{"formula": "Ge4Se3S", "sg": "P-1, no. 2", "case": "interstitial tungsten atom (W_i), chemically ordered alloy", "xc": "r2SCAN+rVV10", "minimum W–S interatomic distance in charge state -4 [angstrom]": 2.37}